First-principles data

Calculations on Sn2GeSi3C2 (space group Pmm2, orthorhombic) with HSE06 yield a computed band gap of 0.00 eV.